With PBEsol ΔSCF on r2SCAN+rVV10 geometries, we obtain for a surface Si atom (bonded to H and 2 Si, and to O of the adsorbate; 0.1 Å above the adsorbate-free surface's top heavy atom) beside reacted CO2 (inserted into a surface Si-Si bond) on H–Si(100)(2×1) with one Si–H bond per dimer atom (coverage 0.85 × 10¹⁴ cm⁻²) (remark: other products may be lower) a Si 2p3/2 binding energy (referenced to the vacuum level of the adsorbate-free surface, calibrated to one measured line) of 105.11 eV and a ΔEB(Si 2p3/2) relative to the substrate line of 1.12 eV.
With PBEsol ΔSCF on r2SCAN+rVV10 geometries, we obtain for a Si atom (in C2H6O2Si; bonded to 2 O, and to O of the surface) of the adsorbed product of the step O-Si(nPr)(OMe)2* + H → O-Si(OMe)2* + C3H8 (earlier: Si(nPr)(OMe)3 binds at O-H and loses OMe as MeOH) on low-cristobalite SiO2 (101) facet terminated by single silanols at 4.9/nm² (coverage 0.61 × 10¹⁴ cm⁻²) (remark: its lab check passed, but had no case like this; the product may have lower forms) a Si 2p3/2 binding energy (referenced to the vacuum level of the adsorbate-free surface, calibrated to one measured line) of 108.17 eV and a ΔEB(Si 2p3/2) relative to the substrate line of -0.23 eV.